DFT results

Compound & Symmetry & System & Functional & Remark & Result \\
\hline
hexagonal GaN & - & vacancy on the Ga sublattice complexed with a Ge dopant on a Ga site, total spin moment of 2 μB in the 0 charge state and 1 μB in the -1 charge state & r2SCAN + one-dimensional multiphonon theory with HSE06 coupling & from an extrapolated curve; such values missed their lab check badly, and real capture can be far faster & electron capture cross-section σ_n at 300 K via direct multiphonon emission, defect charge q = 0 before capture 2e-22 cm² \\
theta-Al2O3 & C2/m & N on O's site, on the O site with 3 Al neighbours at a mean 1.83 Å, net spin 1 μB at charge +2 and 0 μB at charge +1, in a metastable form at charge +1 & HISS + one-dimensional multiphonon theory with HSE06 coupling & the repulsion is overstated; such values missed their lab check badly, and real capture can be far faster & direct multiphonon-emission cross section for valence-band hole capture at 300 K, q = +1 1.2e-22 cm² \\
β-Ga2O3 & C2/m, #12 & vacancy on the Ga sublattice complexed with a F dopant on an O site, Ga site with 4 O neighbours at a mean 1.84 Å and O site with 3 Ga neighbours at a mean 1.91 Å, magnetic moment 1 μ_B at q = -1 and 0 μ_B at q = -2, metastable configuration at q = -1 & HSE06 + one-dimensional multiphonon theory & the carrier changes its orbital on the way; the host also self-traps holes; from an extrapolated curve; other routes probably dominate; such values missed their lab check badly, and real capture can be far faster & direct multiphonon-emission cross section for valence-band hole capture at 300 K, q = -2 3e-15 cm²; direct multiphonon-emission cross section for valence-band hole capture at 150 K, q = -2 5e-15 cm²; direct multiphonon-emission cross section for valence-band hole capture at 450 K, q = -2 2.3e-15 cm²; direct multiphonon hole capture coefficient at 300 K for the defect in charge state -2 1.8e-08 cm³/s; local Arrhenius activation energy of the cross-section for capturing a hole at charge -2, near 300 K -0.02 eV \\
zinc blende GaAs & - & Ru interstitial, total spin moment of 0 μB in the +2 charge state and 1 μB in the +1 charge state & HSE06 + one-dimensional multiphonon theory & other routes probably dominate; such values missed their lab check badly, and real capture can be far faster & direct multiphonon-emission cross section for valence-band hole capture at 300 K, q = +1 8e-19 cm²; direct multiphonon-emission cross section for valence-band hole capture at 150 K, q = +1 6.3e-19 cm²; direct multiphonon-emission cross section for valence-band hole capture at 450 K, q = +1 8e-19 cm²; direct multiphonon hole capture coefficient at 300 K for the defect in charge state +1 1.2e-11 cm³/s; local Arrhenius activation energy of the cross-section for capturing a hole at charge +1, near 300 K 0.00 eV \\
c-Si & - & Mn interstitial complexed with Au on a lattice site, total spin moment of 4 μB in the 0 charge state and 5 μB in the -1 charge state & DD-r2SCAN + one-dimensional multiphonon theory with HSE06 coupling & other routes probably dominate; such values missed their lab check badly, and real capture can be far faster & electron capture cross-section σ_n at 300 K via direct multiphonon emission, defect charge q = 0 before capture 1.1e-18 cm² \\
ZnGaInO4 & P2/m, #10 & vacancy on the Ga sublattice complexed with an Al dopant on a Zn site, ordered cations, spin moment of 1 μB in the -1 charge state and 0 μB in the -2 charge state & HISS + one-dimensional multiphonon theory with HSE06 coupling & one charge is never the lowest (negative U); the same atoms are lower as another defect; from an extrapolated curve; such values missed their lab check badly, and real capture can be far faster & direct multiphonon-emission cross section for valence-band hole capture at 300 K, q = -2 1.9e-15 cm² \\
antiferrodistortive TiSrO3 & - & Tc dopant on a Ti site, total spin moment of 2 μB in the +1 charge state and 3 μB in the 0 charge state & HISS + one-dimensional multiphonon theory with HSE06 coupling & depends on the cell's size; may include a distortion of the host itself; other routes probably dominate; such values missed their lab check badly, and real capture can be far faster & electron capture cross-section σ_n at 300 K via direct multiphonon emission, defect charge q = +1 before capture 5.4e-18 cm² \\
4H-SiC & P63mc & vanadium (V, which isn't a vacancy) on Si's site next to interstitial H, on the quasi-cubic site of Si, net spin 1 μB at charge +1 and 2 μB at charge 0 & HISS + one-dimensional multiphonon theory with HSE06 coupling & from an extrapolated curve; such values missed their lab check badly, and real capture can be far faster & direct multiphonon-emission cross section for valence-band hole capture at 300 K, q = 0 1.2e-19 cm² \\
monoclinic HfO2 & P2_1/c, #14 & H interstitial complexed with a Ti dopant on a Hf site, total spin moment of 1 μB in the -2 charge state and 2 μB in the -3 charge state & DD-r2SCAN + one-dimensional multiphonon theory with HSE06 coupling & the pair isn't bound at some charges; such values missed their lab check badly, and real capture can be far faster & electron capture cross-section σ_n at 300 K via direct multiphonon emission, defect charge q = -2 before capture 1e-18 cm² \\
bixbyite Y2O3 & - & Al dopant on an Y site, Y site, CN = 6 (O), d_avg = 2.28 Å, M = 1 μB (q = +1), 0 μB (q = 0) & HISS + one-dimensional multiphonon theory with HSE06 coupling & the host also self-traps holes; from an extrapolated curve; such values missed their lab check badly, and real capture can be far faster & direct multiphonon-emission cross section for valence-band hole capture at 300 K, q = 0 4.5e-15 cm² \\
C & Fd-3m, #227 & Cl on a lattice site, total spin moment of 2 μB in the +1 charge state and 3 μB in the 0 charge state & HSE06 + one-dimensional multiphonon theory & the spin is unsure; the carrier changes its orbital on the way; from an extrapolated curve; other routes probably dominate; such values missed their lab check badly, and real capture can be far faster & electron capture cross-section σ_n at 300 K via direct multiphonon emission, defect charge q = +1 before capture 6.5e-22 cm²; electron capture cross-section σ_n at 150 K via direct multiphonon emission, defect charge q = +1 before capture 2.7e-22 cm²; electron capture cross-section σ_n at 450 K via direct multiphonon emission, defect charge q = +1 before capture 4.1e-21 cm²; nonradiative electron capture coefficient at 300 K, direct multiphonon emission, for a center initially in charge state +1 1.1e-14 cm³/s; apparent activation energy for thermally activated electron capture, from σ_n(T) near 300 K, capture at charge +1 0.09 eV; direct multiphonon-emission cross section for valence-band hole capture at 300 K, q = 0 1.2e-24 cm² \\
ZrHfO4 & Pc, #7 & Zn dopant on a Hf site, total spin moment of 1 μB in the -1 charge state and 0 μB in the -2 charge state & HSE06 + one-dimensional multiphonon theory & one charge is never the lowest (negative U); the carrier changes its orbital on the way; the host also self-traps holes; from an extrapolated curve; near or past the s-wave limit, so it only shows fast capture; such values missed their lab check badly, and real capture can be far faster & direct multiphonon-emission cross section for valence-band hole capture at 300 K, q = -2 7.5e-13 cm²; direct multiphonon-emission cross section for valence-band hole capture at 150 K, q = -2 1.7e-12 cm²; direct multiphonon-emission cross section for valence-band hole capture at 450 K, q = -2 4.5e-13 cm²; direct multiphonon hole capture coefficient at 300 K for the defect in charge state -2 5.6e-06 cm³/s; local Arrhenius activation energy of the cross-section for capturing a hole at charge -2, near 300 K -0.03 eV \\
rutile TiO2 & P4_2/mnm, #136 & Ru dopant on a Ti site, total magnetic moment 3 μB for q = +1 and 2 μB for q = 0, metastable configuration at q = +1 & HISS + one-dimensional multiphonon theory with HSE06 coupling & depends on the cell's size; the host also self-traps holes; other routes probably dominate; such values missed their lab check badly, and real capture can be far faster & direct multiphonon-emission cross section for valence-band hole capture at 300 K, q = 0 1.4e-21 cm² \\
hexagonal La2O3 & P-3m1, #164 & Cr dopant on a La site, total spin moment of 1 μB in the +2 charge state and 2 μB in the +1 charge state & HSE06 + one-dimensional multiphonon theory & the carrier changes its orbital on the way; the host also self-traps holes; from an extrapolated curve; such values missed their lab check badly, and real capture can be far faster & direct multiphonon-emission cross section for valence-band hole capture at 300 K, q = +1 3e-17 cm²; direct multiphonon-emission cross section for valence-band hole capture at 150 K, q = +1 1.1e-17 cm²; direct multiphonon-emission cross section for valence-band hole capture at 450 K, q = +1 4.2e-17 cm²; direct multiphonon hole capture coefficient at 300 K for the defect in charge state +1 2.3e-10 cm³/s; local Arrhenius activation energy of the cross-section for capturing a hole at charge +1, near 300 K 0.03 eV \\
cubic In2O3 & - & vacancy on the In sublattice complexed with a Mg dopant on an In site, on In bonded to 6 O at 2.18 Å on average and In bonded to 6 O at 2.19 Å on average, magnetization 3 μB per cell at charge +1 and 2 μB per cell at charge 0 & HISS + one-dimensional multiphonon theory with HSE06 coupling & the same atoms are lower as another defect; the host also self-traps holes; from an extrapolated curve; such values missed their lab check badly, and real capture can be far faster & direct multiphonon-emission cross section for valence-band hole capture at 300 K, q = 0 4.9e-15 cm² \\
zinc blende CdTe & F-43m, #216 & Pd dopant on a Cd site, total spin moment of 2 μB in the 0 charge state and 1 μB in the -1 charge state & r2SCAN + one-dimensional multiphonon theory with HSE06 coupling & from an extrapolated curve; other routes probably dominate; such values missed their lab check badly, and real capture can be far faster & electron capture cross-section σ_n at 300 K via direct multiphonon emission, defect charge q = 0 before capture 2.5e-22 cm²; direct multiphonon-emission cross section for valence-band hole capture at 300 K, q = -1 2.2e-19 cm² \\
B4 ZnO & - & Ru dopant on a Zn site, total magnetic moment 0 μB for q = +2 and 1 μB for q = +1, metastable configuration at q = +1 & HISS + one-dimensional multiphonon theory with HSE06 coupling & a lower electronic state was found; such values missed their lab check badly, and real capture can be far faster & direct multiphonon-emission cross section for valence-band hole capture at 300 K, q = +1 8.2e-20 cm² \\
HfSiO4 & I41/amd & Zn on Hf's site, net spin 0 μB at charge 0 and 1 μB at charge -1, in a metastable form at charge -1 & HSE06 + one-dimensional multiphonon theory & a lower electronic state was found; one charge is never the lowest (negative U); one vibration describes it poorly; from an extrapolated curve; such values missed their lab check badly, and real capture can be far faster & electron capture cross-section σ_n at 300 K via direct multiphonon emission, defect charge q = 0 before capture 4.3e-16 cm²; electron capture cross-section σ_n at 150 K via direct multiphonon emission, defect charge q = 0 before capture 5.3e-16 cm²; electron capture cross-section σ_n at 450 K via direct multiphonon emission, defect charge q = 0 before capture 4.4e-16 cm²; nonradiative electron capture coefficient at 300 K, direct multiphonon emission, for a center initially in charge state 0 2e-09 cm³/s; apparent activation energy for thermally activated electron capture, from σ_n(T) near 300 K, capture at charge 0 0.00 eV \\
CuAu-type GaInAs2 & - & Ti dopant on a Ga site, total spin moment of 0 μB in the +1 charge state and 1 μB in the 0 charge state & r2SCAN + one-dimensional multiphonon theory with HSE06 coupling & one charge would lose its carrier to a band; other routes probably dominate; such values missed their lab check badly, and real capture can be far faster & electron capture cross-section σ_n at 300 K via direct multiphonon emission, defect charge q = +1 before capture 8.4e-17 cm²; direct multiphonon-emission cross section for valence-band hole capture at 300 K, q = 0 1.1e-19 cm² \\
rutile GeO2 & - & N dopant on an O site, total magnetic moment 0 μB for q = +5 and 1 μB for q = +4, metastable configuration at q = +5 & HSE06 + one-dimensional multiphonon theory & it has rearranged away from the named sites; the same atoms are lower as another defect; an unsure charge correction; from an extrapolated curve; other routes probably dominate; such values missed their lab check badly, and real capture can be far faster & electron capture cross-section σ_n at 300 K via direct multiphonon emission, defect charge q = +5 before capture 1.2e-20 cm²; electron capture cross-section σ_n at 150 K via direct multiphonon emission, defect charge q = +5 before capture 1.9e-21 cm²; electron capture cross-section σ_n at 450 K via direct multiphonon emission, defect charge q = +5 before capture 1.1e-19 cm²; nonradiative electron capture coefficient at 300 K, direct multiphonon emission, for a center initially in charge state +5 2.7e-13 cm³/s; apparent activation energy for thermally activated electron capture, from σ_n(T) near 300 K, capture at charge +5 0.12 eV \\
beta-Si3N4 & - & H interstitial complexed with a vacancy on the N sublattice, N site in a shell of 3 Si, mean radius 1.74 Å, charge states -1 and -2 with net moments of 1 μB and 0 μB respectively, the -2 state being metastable & HSE06 + one-dimensional multiphonon theory & one charge is never the lowest (negative U); such values missed their lab check badly, and real capture can be far faster & electron capture cross-section σ_n at 300 K via direct multiphonon emission, defect charge q = -1 before capture 7e-20 cm²; electron capture cross-section σ_n at 150 K via direct multiphonon emission, defect charge q = -1 before capture 7.7e-21 cm²; electron capture cross-section σ_n at 450 K via direct multiphonon emission, defect charge q = -1 before capture 2.3e-19 cm²; nonradiative electron capture coefficient at 300 K, direct multiphonon emission, for a center initially in charge state -1 9.7e-13 cm³/s; apparent activation energy for thermally activated electron capture, from σ_n(T) near 300 K, capture at charge -1 0.08 eV \\
Si2N2O & Cmc2_1, #36 & vanadium dopant on a Si site, total spin moment of 0 μB in the +1 charge state and 1 μB in the 0 charge state & DD-r2SCAN + one-dimensional multiphonon theory with HSE06 coupling & depends on where the coupling is taken; such values missed their lab check badly, and real capture can be far faster & direct multiphonon-emission cross section for valence-band hole capture at 300 K, q = 0 5.9e-21 cm² \\
α-quartz SiO2 & P3_221, #154 & Sn dopant on a Si site complexed with a S dopant on an O site, total spin moment of 1 μB in the +1 charge state and 0 μB in the 0 charge state & r2SCAN + one-dimensional multiphonon theory with HSE06 coupling & from an extrapolated curve; depends on where the coupling is taken; such values missed their lab check badly, and real capture can be far faster & direct multiphonon-emission cross section for valence-band hole capture at 300 K, q = 0 2.7e-15 cm² \\
h-BN & - & O dopant on a N site, total spin moment of 0 μB in the +1 charge state and 1 μB in the 0 charge state & HISS + one-dimensional multiphonon theory with HSE06 coupling & the carrier changes its orbital on the way; from an extrapolated curve; near or past the s-wave limit, so it only shows fast capture; such values missed their lab check badly, and real capture can be far faster & electron capture cross-section σ_n at 300 K via direct multiphonon emission, defect charge q = +1 before capture 7.8e-13 cm² \\
monoclinic ZrO2 & P2_1/c, #14 & Se dopant on an O site, O site in a shell of 3 Zr, mean radius 2.09 Å, charge states +4 and +3 with net moments of 0 μB and 1 μB respectively, the +4 state being metastable & DD-r2SCAN + one-dimensional multiphonon theory with HSE06 coupling & it has rearranged away from the named sites; one charge is never the lowest (negative U); the host also self-traps holes; the repulsion is overstated; such values missed their lab check badly, and real capture can be far faster & direct multiphonon-emission cross section for valence-band hole capture at 300 K, q = +3 8.3e-22 cm² \\
zinc blende GaSb & F-43m, #216 & Cr dopant on a Ga site, total spin moment of 3 μB in the 0 charge state and 4 μB in the -1 charge state & DD-r2SCAN + one-dimensional multiphonon theory with HSE06 coupling & may be a broken-symmetry spin state; from an extrapolated curve; such values missed their lab check badly, and real capture can be far faster & direct multiphonon-emission cross section for valence-band hole capture at 300 K, q = -1 8.7e-17 cm² \\
wurtzite AlN & - & Mo dopant on an Al site, total spin moment of 2 μB in the +1 charge state and 1 μB in the 0 charge state & DD-r2SCAN + one-dimensional multiphonon theory with HSE06 coupling & the spin is unsure; a lower electronic state was found; from an extrapolated curve; other routes probably dominate; depends on where the coupling is taken; such values missed their lab check badly, and real capture can be far faster & electron capture cross-section σ_n at 300 K via direct multiphonon emission, defect charge q = +1 before capture 7.7e-22 cm² \\
zinc-blende ZnS & F-43m & Ni on Zn's site, net spin 2 μB at charge 0 and 1 μB at charge -1 & r2SCAN + one-dimensional multiphonon theory with HSE06 coupling & other routes probably dominate; such values missed their lab check badly, and real capture can be far faster & electron capture cross-section σ_n at 300 K via direct multiphonon emission, defect charge q = 0 before capture 4e-21 cm² \\
zinc blende AlAs & - & Al antisite on the As site, total spin moment of 0 μB in the +4 charge state and 1 μB in the +3 charge state & r2SCAN + one-dimensional multiphonon theory with HSE06 coupling & one charge is never the lowest (negative U); one charge would lose its carrier to a band; the repulsion is overstated; such values missed their lab check badly, and real capture can be far faster & direct multiphonon-emission cross section for valence-band hole capture at 300 K, q = +3 6.7e-22 cm² \\
rhombohedral AlLaO3 & - & vanadium dopant on an Al site, total spin moment of 1 μB in the +1 charge state and 2 μB in the 0 charge state & HISS + one-dimensional multiphonon theory with HSE06 coupling & the carrier changes its orbital on the way; from an extrapolated curve; other routes probably dominate; depends on where the coupling is taken; such values missed their lab check badly, and real capture can be far faster & electron capture cross-section σ_n at 300 K via direct multiphonon emission, defect charge q = +1 before capture 3e-23 cm² \\